DFT results

With PBE0-D3(BJ)/SMD//B3LYP-D4, we obtain for the HF-promoted aqueous hydrolysis of the Si-Si bond of SiH(SiH3)2-SiH3 (Si cluster model) (1 M etchant, +3 explicit H2O, direct reaction, no adduct formed) (remark: this method missed its lab check) a Gibbs energy of the reactant complex relative to the separated reactants (25 °C) of 29.6 kJ/mol, a Gibbs energy of the transition state relative to the separated reactants (Si-O forms, Si-Si breaks and 5 H transfers, 25 °C) of 151.3 kJ/mol and a Gibbs energy of the product complex relative to the separated reactants (25 °C) of -4.7 kJ/mol. With rev-vdW-DF2, we obtain for the elementary step SiH2CH3* → SiHCH3* + H* at the Ni/Si-terminated (111) surface of NiSi a Si-H distance in the transition state (breaking bond) of 2.17 Å, a magnitude of the transition state's imaginary frequency (rigid slab) of 667 cm-1, a net Bader charge on the adsorbate in the transition state of 0.12 e and a zero-point correction to the forward barrier of -0.07 eV. Calculations on N on O's site in amorphous In-Ga-Zn oxide (In:Ga:Zn = 4:1:1) (at an O site originally bonded to In at 2.11 Å, In at 2.11 Å, In at 2.11 Å) with HSE06 (relaxed in HSE06) (remark: a learned potential made the glass; not checked against measurements, and a related check on crystals missed; one site in one model; may include the glass's own relaxation) yield a transition level below conduction band (+1/0) of 1.14 eV, a transition level below conduction band (0/-1) of 0.72 eV, a transition level above valence band (+1/-1) of 1.37 eV, a transition level above valence band (+1/0) of 1.16 eV and a transition level above valence band (0/-1) of 1.58 eV. Calculations on tetragonal Au4Sc (space group #87) (at the r2SCAN equilibrium geometry) with hybrid DFT (HSE06) yield a mean Fermi velocity of 8.88 ×10⁵ m/s. With a collision-limit estimate on r2SCAN-D4//PBE0-D3(BJ), we obtain for the gas-phase reaction HfCl3(NMe2) → HfCl2(NMe2) + Cl (remark: not checked against measurements) a log10 of an upper bound on the high-pressure rate constant in s⁻¹ (200 °C) of -39.6, a log10 of an upper bound on the high-pressure rate constant in s⁻¹ (300 °C) of -29.8 and a log10 of an upper bound on the high-pressure rate constant in s⁻¹ (400 °C) of -22.9. With DD-PBE0 on HSE06 geometries, we obtain for a native Si interstitial (Si_i) in diamond cubic elemental silicon (space group #227) (charge -1, spin 1/2, about C2v symmetry, nucleus: Si with 4 Si at 2.29 to 2.46 Å, part of the defect and with the most spin, mean of 2 alike) (remark: probably depends on the cell's size; sensitive to the k-mesh; the isotropic part lacks core polarization) an isotropic ²⁹Si hyperfine coupling a of -9.33 MHz and an axial ²⁹Si hyperfine coupling b (A∥ = a + 2b) of -14.7 MHz. Calculations on the Os2Al3-type Ru2Al3(110) / F (8 atoms/nm²) / Os2Al3-type Ru2Al3(110) stack (lower layer first, close-packed rows parallel) with PBEsol + Landauer transport (remark: the same calculation in r2SCAN missed its lab check on sharp joins of pure metals; an idealized interface; a lower structure may exist) yield a specific resistance of one spin channel alone (spin up) of 9.30 fΩ m² and a specific resistance of one spin channel alone (spin down) of 8.40 fΩ m². With r2SCAN+rVV10, we obtain for Mg-substituted polar orthorhombic ZrO2 with Mg on 3.12% of cation sites and 1.56% of the O sites vacant to compensate it (in-plane lattice fixed to the polar phase's (111) plane at -3% biaxial strain, most stable orientation of this phase, one Zr31MgO63 special quasirandom structure) an effective coordination number of Mg of 5.5, a mean bond length of Mg of 2.071 Å, an effective coordination number of Zr of 6.7, a mean bond length of Zr of 2.122 Å, an effective coordination number of O of 3.4 and a mean bond length of O of 2.121 Å. Calculations on the S–B complex (SO–BSi) in low quartz (silicon(IV) oxide) (charge 0, C1 symmetry, local vibrational mode: the 3rd highest of 4, in a phonon gap) with DFT (r2SCAN) (remark: its lab check passed, but had no case like this) yield an isotope shift of the harmonic wavenumber (¹⁰B in place of ¹¹B at the defect's B) of 7.6 cm-1. With transition-state theory on optB88-vdW//r2SCAN+rVV10, we obtain for the reaction Mo(NMe2)4 → C8H23MoN4* + H* (by C-H scission; Mo(NMe2)4 = tetrakis(dimethylamido)molybdenum) at a full inhibitor layer of (dimethylamino)trimethylsilane (bound by SiMe3(NMe2) → SiC5H14N* + ½ H2; 2.0 per nm²) on bare Mo(110) surface (supercell area 1.54 nm², p_gas = 10 Pa) (remark: not checked against measurements; with estimated vibrations) a Arrhenius activation energy of the reaction from the adsorbed state (250 °C) of 1.31 eV, a log10 of the rate constant of the reaction from the adsorbed state in s⁻¹ (250 °C) of -3.2, a log10 of the reverse rate constant in s⁻¹ (250 °C) of 8.2 and a log10 of the reaction probability per collision (250 °C) of -15.1. Calculations on an O atom (bonded to 2 Ga and 1 Zn; to 2 Ga and 2 Zn without the defect; 3.58 Å from the defect) at an O vacancy (charge +2; the missing O was bonded to 1 In, 1 Ga and 1 Zn; nearest metals Zn at 2.1 Å, In at 2.5 Å, Ga at 3.0 Å, Ga at 3.1 Å and Ga at 3.5 Å) in amorphous InGaZnO4 (cooled at 270 K/ps) with DFT (r2SCAN) (remark: such values missed their lab check; a learned potential made the glass) yield a quadrupole coupling C_Q of ¹⁷O of -3.17 MHz and a field-gradient asymmetry η of 0.85. Calculations on the gas-phase reaction MnF → Mn + F with CCSD(T)//PBE0-D3(BJ) yield a bond dissociation enthalpy at 298 K of 441.5 kJ/mol. With DFT (LDA), we obtain for a bilayer of H-MoSTe (Te-Mo-S from the bottom) on WSe2 midway between AbA BaB and AbA CbC stacking (sites lettered from the bottom, anions in capitals, strained to a common lattice) (remark: not checked against measurements) an energy relative to AbA BaB stacking of 41.82 meV per unit cell, an interlayer spacing between the facing atomic planes of 3.463 Å and an electrostatic potential step (vacuum above minus below) of -1319.7 mV. With optB88-vdW//rev-vdW-DF2, we obtain for dissociation of adsorbed cyclo[CH2CH2CH2CH2CH] into cyclo[CH2CH2CH2CHCH]* and H* on Ru(10-15) (remark: the same calculation in rev-vdW-DF2 missed its lab check) an activation barrier from the adsorbed reactant of 0.09 eV. With r2SCAN+rVV10, we obtain for one H2O molecule on free-standing monolayer h-BN with a triangular nine-atom hole (six B and three N) whose 9 rim atoms each carry one H (remark: r2SCAN+rVV10 missed its lab check on the few such cases measured; the top lies outside the opening, and another way may avoid it; only a gas that has settled in a well meets a barrier) an energy relative to the free gas (at the transition state for passing through) of -0.32 eV. With DD-RSH-CAM, we obtain for In incorporated on the Nb sublattice (InNb) in ferroelectric lithium metaniobate (remark: a charge may not be stable) a transition level above valence band (+3/+2) of 1.88 eV, a transition level below conduction band (+3/+2) of 4.42 eV, a transition level above valence band (+2/+1) of 1.90 eV, a transition level below conduction band (+2/+1) of 4.40 eV, a transition level above valence band (+1/-1) of 2.16 eV and a transition level below conduction band (+1/-1) of 4.13 eV. Calculations on La incorporated on the Al sublattice (LaAl) in sapphire (aluminum(III) oxide) (charge +1, spin 1/2, about C1 symmetry, nucleus: O with 4 Al at 1.88 to 2.22 Å and 1 O at 2.08 Å, with the most spin) with PBEsol on HSE06 geometries yield an isotropic ¹⁷O hyperfine coupling a of -34.1 MHz, an axial ¹⁷O hyperfine coupling b (A∥ = a + 2b) of -60.9 MHz, a quadrupole coupling eQVzz/h of ¹⁷O of -5.20 MHz and a net spin on the atom (in its Voronoi cell) of 0.379 electrons. With CCSD(T)//ωB97X-D3(BJ), we obtain for gaseous RuCl(OH) (name: chloro(hydroxo)ruthenium) (remark: not checked against measurements) a vertical ionization energy of 9.66 eV, an adiabatic ionization energy of 9.24 eV, a vertical electron affinity of 1.99 eV, an adiabatic electron affinity of 2.11 eV and an anion vertical detachment energy of 2.19 eV. With rev-vdW-DF2, we obtain for the reaction Ir(MeCp)(chd)* → Ir(cyclo[CH2CHCHCHCHCH])(MeCp)* + H* on Ir(211) (chd: 1,3-cyclohexadiene) (remark: this method missed its lab check; DFT didn't follow the whole path) an activation barrier from the adsorbed reactant of 0.96 eV and an energy of the transition state relative to the gas-phase reactant of -3.95 eV. With RPBE//rev-vdW-DF2, we obtain for the elementary step SiClF2* → SiF2* + Cl* at the Co/Si-terminated (110) surface of CoSi2 (remark: not checked against measurements) a reaction energy (each species adsorbed separately) of 0.16 eV. With ωB97X-D3(BJ), we obtain for the product complex of the gas-phase protolysis RuCp2 + HCl → RuCpCl + CpH (2S+1 = 1) a H-C distance (bond that the reaction forms) of 1.09 Å and a H-C Mayer bond order (bond that the reaction forms) of 0.94. Calculations on H_i in a-In-Zn-O (In:Zn = 1:5) (realization no. 3 of the 150-atom cell, electron chemical potential at the CBM, atomic reference ½H2) with HSE06 (relaxed in HSE06) (remark: a learned potential made the glass; not checked against measurements; includes a lasting rearrangement of the glass) yield a formation energy at the most stable site (charge -1, as a hydroxyl beside two trapped electrons) of -0.21 eV. With LC-ωPBE-D3(BJ)/SMD//B3LYP-D4, we obtain for the aqueous cleavage of the Si-O bond of SiH(OH)2-OSiH3 (a cluster model of hydrogen silsesquioxane) by HF2⁻ (3 further explicit waters, etchant at 1 mol/L, associative path) (remark: this method missed its lab check) a Gibbs energy barrier at 25 °C (largest rise from the reactants or any minimum reached first) of 45.1 kJ/mol and a log10 of the Eyring rate per bond in s⁻¹ (25 °C, 1 mol/L of etchant) of 4.9. Calculations on the reaction SiCl2F2* → SiClF2* + Cl* on Co/Si-terminated CoSi(100) with harmonic transition-state theory on RPBE//rev-vdW-DF2 (remark: an adsorbed state has a lower form, perhaps behind a barrier; DFT didn't follow the whole path; the reactant is unbound in this method, so this means little) yield a log10 of the forward rate constant in s⁻¹ (200 °C) of 6.4, a log10 of the forward rate constant in s⁻¹ (300 °C) of 7.4 and a log10 of the forward rate constant in s⁻¹ (400 °C) of 8.1. Calculations on a threefold-coordinated Ge atom with three Ge neighbors close to the interface of Ge(001) with nitrided GeO2 (0.9 Å on the germanium side of interface no. 1) with TASK (remark: one site in one model; shallow levels aren't counted) yield a stable charge across the gap of Ge of -1 e. Calculations on the reaction N-SiH2Cl* + H → N-SiHCl* + H2 (hydrogen abstraction by a radical; following N-H* + SiH2Cl2 → N-SiH2Cl* + HCl; the grafted Si is bonded to one NH of the surface) on NH2/NH-terminated β-Si3N4(0001) (6.0 NH2 nm⁻², 6.0 NH nm⁻²) (1.50 nm² supercell) with RPBE//r2SCAN+rVV10 (remark: not checked against measurements) yield an adsorption energy before reaction (negative if bound) of 0.12 eV, a reaction energy (from the separated reactants to the separated products) of -0.78 eV, a reaction energy (from the separated reactants to the adsorbed products, before desorption) of -0.77 eV and a desorption energy of the gaseous product of -0.01 eV. Calculations on the gas-phase reaction Si2H6 → SiH(SiH3) + H2 with transition-state theory on PBE0-D3(BJ) (remark: not checked against measurements; the saddle lies below the separated products) yield a log10 of the high-pressure rate constant in s⁻¹ (200 °C) of -9.3, a log10 of the high-pressure rate constant in s⁻¹ (300 °C) of -4.5 and a log10 of the high-pressure rate constant in s⁻¹ (400 °C) of -1.4. With hybrid DFT (HSE06), we obtain for a Si dangling bond (backed by three Si, a centre of the Pb family) with added Cl near the interface of Si(001) surface covered with Si4O5N2 (0.9 Å on the silicon side of interface no. 1) (remark: one site in one model; shallow levels aren't counted; a lower structure may be missing) a stable charge across the gap of Si of 0.00 e. Calculations on 2H-MoS2 (P63/mmc) with V on 12.5% of the Mo sites (2.3×10²¹ cm⁻³) (bulk layered crystal, periodic array of neutral dopants, at the undoped r2SCAN+rVV10 lattice, no spin-orbit coupling) with LAK on r2SCAN+rVV10 geometries (remark: not checked against measurements; the band is ill-defined at some k-points) yield a band velocity relative to the undoped band's (corrected for the array's band folding, at the Fermi surface) of 1, a spectral weight kept by the unfolded band (at the Fermi surface) of 76 %, a share of the band on V (at the Fermi surface) of 6.1 % and a share of the band on the replaced atom before doping (at the Fermi surface) of 7.9 %. Calculations on the aqueous cleavage of the Ge-O bond of Ge(OH)2F-OSiH3 (a cluster model of SiGe's oxide) by acid hydrolysis with H3O⁺ (3 further explicit waters, etchant at 1 mol/L, associative path) with r2SCAN-D4/SMD//B3LYP-D4 (remark: this method missed its lab check; probably too high, as the hydronium must stay beside the bond) yield a Gibbs energy of the reactant complex relative to the separated reactants (25 °C) of 25.5 kJ/mol, a Gibbs energy of the first transition state relative to the separated reactants (Ge-O forms, 25 °C) of 41.6 kJ/mol, a Gibbs energy of the first intermediate relative to the separated reactants (adduct, 25 °C) of 23.7 kJ/mol, a Gibbs energy of the second transition state relative to the separated reactants (2 H transfers, 25 °C) of 35.8 kJ/mol, a Gibbs energy of the second intermediate relative to the separated reactants (adduct, 25 °C) of 39.1 kJ/mol and a Gibbs energy of the third transition state relative to the separated reactants (Ge-O breaks, 25 °C) of 47.7 kJ/mol. Calculations on Ru(EtCp)2 adsorbed on hydroxylated bixbyite Y2O3(111), with 3.1 bridging OH per nm² (molecular adsorption, coverage 0.52 nm⁻²) with rev-vdW-DF2//r2SCAN+rVV10 (remark: not checked against measurements) yield an adsorption energy (negative if bound) of -0.95 eV. With harmonic transition-state theory on RPBE//rev-vdW-DF2, we obtain for the elementary step C2H5* + * → CH3CH* + H* on TaSi2(10-12) with Si termination a log10 of the forward rate constant in s⁻¹ (200 °C) of 5.5, a log10 of the forward rate constant in s⁻¹ (300 °C) of 6.9, a log10 of the forward rate constant in s⁻¹ (400 °C) of 7.8 and a log10 of the backward rate constant in s⁻¹ (300 °C, per site at unit coverages) of 8.7.